Calculated properties

Nb₃Ta₂W [Amm2] | PET-MAD-S 1.6 (machine-learned potential) (remark: without LO-TO splitting) | maximum zone-center phonon frequency (no LO-TO splitting): 186 cm^-1